DFT results

Within r²SCAN+rVV10, Tl4OCl2 in P4/mmm is found to have a magnetic moment per atom of 0.0 μ_B/atom.
Within DFT-PBE, Be2SiC2 in No. 186 is found to have a magnetic moment per atom of 0.0 μ_B/atom.
intermetallic NpRhIn5 in No. 123 was studied in DFT-r2SCAN, where its magnetic moment per atom equals 0.0 μ_B/atom.
Mn4GeS2 in I4/mmm was studied in DFT-r2SCAN, where its magnetic moment per atom equals 0.0 μ_B/atom.
rock-salt MnN in Fm-3m was studied in r²SCAN+rVV10, where its magnetic moment per atom equals 0.0 μ_B/atom.
Within r²SCAN+U+rVV10, Mo3O3Cl11 in No. 8 (remark: the magnetic order is undecided) is found to have a magnetic moment per atom of 0.1 μ_B/atom.
magnesium manganese oxide (Mg2Mn3O8) in No. 166 was studied in r²SCAN+U (remark: the magnetic order is undecided), where its magnetic moment per atom equals 0.7 μ_B/atom.
Within r²SCAN+U, manganese chromium vanadium oxide (MnCr2VO8) in No. 44 is found to have a magnetic moment per atom of 0.7 μ_B/atom.
Within DFT-r2SCAN, TlBiF4 in R-3m is found to have a magnetic moment per atom of 0.0 μ_B/atom.
Mg2InAsI4 in No. 156 was studied in optB86b-vdW, where its magnetic moment per atom equals 0.0 μ_B/atom.
Th2NH3 in No. 164 was studied in DFT-r2SCAN, where its magnetic moment per atom equals 0.0 μ_B/atom.
CuHgSCl in No. 10 was studied in r²SCAN+rVV10, where its magnetic moment per atom equals 0.0 μ_B/atom.
potassium tin phosphide (KSnP) in No. 186 was studied in HSEsol, where its magnetic moment per atom equals 0.0 μ_B/atom.
Ti6Al2CO in No. 127 was studied in DFT-r2SCAN, where its magnetic moment per atom equals 0.0 μ_B/atom.
Ca9Ag2Zn7 in P2/m was studied in DFT-r2SCAN, where its magnetic moment per atom equals 0.0 μ_B/atom.
Within r²SCAN+U+rVV10, cadmium manganese iodide (CdMnI4) in No. 12 is found to have a magnetic moment per atom of 0.0 μ_B/atom.
Within DFT-r2SCAN, gold niobium iodide (AuNbI6) in No. 148 is found to have a magnetic moment per atom of 0.0 μ_B/atom.
BeBO2Br in No. 4 was studied in r²SCAN+rVV10, where its magnetic moment per atom equals 0.0 μ_B/atom.
Within r²SCAN+rVV10, thallium silver selenide (TlAg5Se3) in No. 125 is found to have a magnetic moment per atom of 0.0 μ_B/atom.
gallium vanadium oxide (GaV2O5) in No. 9 was studied in r²SCAN+U, where its magnetic moment per atom equals 0.4 μ_B/atom.
NaIO4 (sodium periodate) in No. 14 was studied in DFT-r2SCAN, where its magnetic moment per atom equals 0.0 μ_B/atom.
Lu6MoSb2 in P-62m was studied in DFT-PBE, where its magnetic moment per atom equals 0.0 μ_B/atom.
KAg2MoF6 in R-3 was studied in r²SCAN+U (remark: the magnetic order is undecided), where its magnetic moment per atom equals 0.3 μ_B/atom.
cesium silver tin telluride (Cs2Ag2SnTe4) in No. 72 was studied in r²SCAN+rVV10, where its magnetic moment per atom equals 0.0 μ_B/atom.
KC2N3 (potassium dicyanamide) in No. 38 was studied in DFT-r2SCAN, where its magnetic moment per atom equals 0.0 μ_B/atom.
NaOCN (sodium cyanate) in No. 46 was studied in DFT-r2SCAN, where its magnetic moment per atom equals 0.0 μ_B/atom.
Pb5S2I6 in No. 12 was studied in r²SCAN+rVV10, where its magnetic moment per atom equals 0.0 μ_B/atom.
Within r²SCAN+U, cesium iron titanium oxide (CsFeTiO4) in No. 150 is found to have a magnetic moment per atom of 0.0 μ_B/atom.
Within DFT-r2SCAN, SrHgCd in P-6m2 is found to have a magnetic moment per atom of 0.0 μ_B/atom.
intermetallic LuHfSn4 in No. 109 was studied in DFT-r2SCAN, where its magnetic moment per atom equals 0.0 μ_B/atom.
cobalt iron chloride (CoFeCl5) in No. 12 was studied in r²SCAN+U, where its magnetic moment per atom equals 0.0 μ_B/atom.
intermetallic Ti8Rh in No. 148 was studied in DFT-PBE, where its magnetic moment per atom equals 0.0 μ_B/atom.